Task: estimate the harmonic transition-state theory on r2SCAN+rVV10//rev-vdW-DF2 result for the reaction dmap* → CH3N(CH3)CH2C(CH3)O* + H* on Ni/Si-terminated NiSi(111) precovered with 10.4 O per nm² (1.16 nm² cell, dmap: 1-dimethylamino-2-propoxide) (remark: the same calculation in rev-vdW-DF2 missed its lab check on clean surfaces' barriers; the surface itself rearranges; the layer rearranges into a lower form than its reference; the layer has a lower arrangement that the search missed; counts from the reactant's rearranged layer; the search may have missed a lower arrangement of the layer; may include a further rebuilding of the surface).
Answer: decadic logarithm of the forward rate coefficient in s⁻¹ at 200 °C -4.7, decadic logarithm of the forward rate coefficient in s⁻¹ at 300 °C -1.6 and decadic logarithm of the forward rate coefficient in s⁻¹ at 400 °C 0.7

Task: estimate the harmonic transition-state theory on rev-vdW-DF2 result for cyclo[CH(O)CHCH2CH2CHCH](ads) + O(ads) → cyclo[CH(O)CHCHCH2CHCH](ads) + OH(ads) on Rh(100) (remark: this method missed its lab check on barriers).
Answer: log10 k_fwd (s⁻¹ per site, unit coverages) at 200 °C 0.2, log10 k_fwd (s⁻¹ per site, unit coverages) at 300 °C 2.4 and log10 k_fwd (s⁻¹ per site, unit coverages) at 400 °C 3.9

Task: estimate the harmonic transition-state theory on optB88-vdW//rev-vdW-DF2 result for SiFI(ads) → SiI(ads) + F(ads) on HfSi(210) (Si termination, b < c < a setting) (remark: the same calculation in rev-vdW-DF2 missed its lab check on barriers).
Answer: decadic logarithm of the forward rate coefficient in s⁻¹ at 200 °C 10.3, decadic logarithm of the forward rate coefficient in s⁻¹ at 300 °C 10.8, decadic logarithm of the forward rate coefficient in s⁻¹ at 400 °C 11.1 and common logarithm of the rate constant of the back reaction in s⁻¹ per site, at 300 °C and unit coverages 7.6

Task: estimate the harmonic transition-state theory on RPBE//rev-vdW-DF2 result for the reaction AlH(CH3)Cl* → Al(CH3)Cl* + H* on Al/Cu-terminated θ-CuAl2(101).
Answer: decadic logarithm of the forward rate coefficient in s⁻¹ at 200 °C 12.5, decadic logarithm of the forward rate coefficient in s⁻¹ at 300 °C 12.8, decadic logarithm of the forward rate coefficient in s⁻¹ at 400 °C 12.9, common logarithm of the rate constant of the back reaction in s⁻¹ per site, at 300 °C and unit coverages 10.6 and log10 of the reaction probability per gas-surface collision at 300 °C 0.0

Q: What does harmonic transition-state theory on r2SCAN+rVV10//rev-vdW-DF2 give for the reaction MoO2I2* → MoOI2* + O* on Mo(110) precovered with 10.7 O per nm² (1.12 nm² cell) (remark: the same calculation in rev-vdW-DF2 missed its lab check on clean surfaces' barriers; the layer rearranges into a higher form than its reference, and a lower one may exist; it may split as it lands; the layer has a lower arrangement that the search missed; the barrier may be far too high, as the path may not begin at the reactant's lowest pose)?
A: The decadic logarithm of the forward rate coefficient in s⁻¹ at 200 °C is 5.2, the decadic logarithm of the forward rate coefficient in s⁻¹ at 300 °C is 6.5 and the decadic logarithm of the forward rate coefficient in s⁻¹ at 400 °C is 7.4.

Task: estimate the harmonic transition-state theory on rev-vdW-DF2 result for the reaction N(CH3)2* → CH3NCH2* + H* on Al-terminated Al3Ti(110) precovered with 11.4 C per nm² (1.4 nm² cell) (remark: this method missed its lab check on clean surfaces' barriers; the surface itself rearranges; an adsorbed state may be short-lived; the barrier may be too high, as the path starts above the reactants' lowest state; may include a further rebuilding of the surface).
Answer: decadic logarithm of the forward rate coefficient in s⁻¹ at 200 °C 1.6, decadic logarithm of the forward rate coefficient in s⁻¹ at 300 °C 3.7 and decadic logarithm of the forward rate coefficient in s⁻¹ at 400 °C 5.1

Task: estimate the harmonic transition-state theory on r2SCAN+rVV10//rev-vdW-DF2 result for the reaction Al(Me-amd)I* → Al(Me-amd)* + I* on Al-terminated Ni2Al3(10-11) (Me-amd: N,N'-dimethylacetamidinate) (remark: the same calculation in rev-vdW-DF2 missed its lab check on barriers).
Answer: decadic logarithm of the forward rate coefficient in s⁻¹ at 200 °C 7.2, decadic logarithm of the forward rate coefficient in s⁻¹ at 300 °C 8.1, decadic logarithm of the forward rate coefficient in s⁻¹ at 400 °C 8.8 and common logarithm of the rate constant of the back reaction in s⁻¹ per site, at 300 °C and unit coverages 8.2

Task: estimate the harmonic transition-state theory on r2SCAN+rVV10//rev-vdW-DF2 result for the reaction Ru(hfac)2(CO)2* → Ru(hfac)(CO)2* + hfac* on Ru(0001) precovered with 0.6 hfac per nm² (1.59 nm² cell, hfac: hexafluoroacetylacetonate) (remark: the same calculation in rev-vdW-DF2 missed its lab check on clean surfaces' barriers; an adsorbed state may be short-lived; DFT didn't follow the whole path; may be too fast, as any rise to the separated fragments isn't counted).
Answer: decadic logarithm of the forward rate coefficient in s⁻¹ at 200 °C -0.3, decadic logarithm of the forward rate coefficient in s⁻¹ at 300 °C 2.2 and decadic logarithm of the forward rate coefficient in s⁻¹ at 400 °C 4.0